Computed values

Fr2AgAu5S4 [P-1]
functional: BEEF-vdW
remark: doubtful: the cell and its end members may not have kept one structure
formation energy referenced to the P-3m1 phases of FrAg3S2 and FrAu3S2: -3.703 meV/atom